compound & symmetry & system & functional & remark & result \\
\hline
TaMoS4 & Cm & - & optB88-vdW & - & V/N 19.0 Å^3/atom \\
monoclinic In5GaPSb4As & No. 8 & - & WC & - & V/N 31.3 Å^3/atom \\
cubic NaAgO & No. 216 & (1 1 0)-oriented surface, 7.9 Å film & RPBE & doubtful: the gap is so narrow that the bands may be crossed or inverted & calculated direct gap Eg,dir 0.114 eV \\
Cd5SSe4 & Imm2 & neutral Li interstitial, 30-atom cell, from the pure elements & PBE+D3 & doubtful: it includes the strain energy of another functional's geometry & E_f -0.56 eV \\
hexagonal magnesium diboride & - & (11-20)-oriented surface, 4.6 Å film & DFT-PBEsol & - & WF 4.35 eV \\
monoclinic ZrMo3Te8 & No. 6 & - & r²SCAN+SOC & - & calculated electronic band gap 0.00 eV \\
orthorhombic Ta2O5 (tantala) & No. 65 & W_Ta, 1 in 8 & DFT (LDA) & - & unit-cell parameter a 3.811 angstrom; cell length b 12.94 angstrom; c 3.841 angstrom; mean dopant–neighbour distance over the 6 closest atoms 1.936 angstrom; change in average atomic volume -0.595 % \\
Ge4SSe3 & - & two-dimensional crystal & DFT (LDA) & - & electron affinity 3.54 eV \\
NaInSe2 & R-3m & neutral H interstitial, 28-atom cell, from the pure elements & DFT-PBE & doubtful: it includes the strain energy of another functional's geometry & E_f 1.34 eV \\
tetragonal Ga3AlP4 & No. 115 & neutral F_i, 32-atom cell, from the pure elements & DFT-r2SCAN & doubtful: it includes the strain energy of another functional's geometry & E_f -1.94 eV \\
AuCu3-type YIn3 & - & (1 1 1)-oriented surface, 7.9 Å film & DFT-PBE & - & WF 3.89 eV \\
orthorhombic Cs3BrI2 & No. 65 & (1 0 0)-oriented surface, 9.4 Å film & DFT-PBEsol & - & valence band maximum below the vacuum level 4.77 eV \\
trigonal Sc2GaN3 & No. 164 & (10-10)-oriented surface, 5.5 Å film & PW91 & - & valence band maximum below the vacuum level 5.21 eV \\
hexagonal Y3FeCu & No. 176 & - & PBE+rVV10L & doubtful: it includes the strain energy of another functional's geometry & Y3Cu2–Y3Fe2 mixing energy (P63/m endmembers as reference) 28.3 meV atom⁻¹ \\
Mn4Co3IrSi4 & Pm & - & PET-OMat-S (machine-learned potential) & - & modulus of rigidity (Hill average) 80.72 GPa; Young's modulus E in the Hill approximation 206.9 GPa; highest phonon frequency at q = 0 for the cell used in the calculation 436.6 1/cm; MnCoSi–MnIrSi mixing energy (Pnma endmembers as reference) 9.758 meV atom⁻¹; νH 0.282; polycrystalline P-wave velocity 5.842 km s⁻¹ \\
orthorhombic Mg2BiSb3O12 & No. 35 & neutral V_O (site 2 of 6), 36-atom cell & DFT (LDA) & doubtful & calculated maximum bandgap in the neighbourhood of the Fermi energy 0.274 eV \\